Computed values

[r2SCAN's bands fitted to HSE06's (with spin-orbit coupling)] CsZnSb [P63/mmc], temperature: 600, bands: hse06, carriers: holes, doping: 19: electronic band gap used (HSE06 hybrid functional, spin-orbit effects included) = 0.91 eV